Simulation summary

CaLi2In (space group Fm-3m)
functional: GGA-PBEsol
electron-phonon coupling constant λ: 0.488
electrons' mean free path at 300 K: 4.919 nm

Rb$_2$AuCl (space group P4/mmm, tetragonal)
functional: PET-OMat-S (machine-learned potential)
lowest optical phonon at the zone centre (negative if imaginary): 43.70 cm⁻¹

AgCuZn4 (space group P4/mmm)
functional: LDA
energy of formation: 0.11 eV/atom

Sc$_2$Se$_3$ (space group C2/c, monoclinic)
functional: LDA
volume: 22.4 Å³/atom